[r²SCAN] Li2Al2SeS3 (space group C2): energy of mixing from LiAlS2 and LiAlSe2 in the I-42d structure = 4.077 meV/atom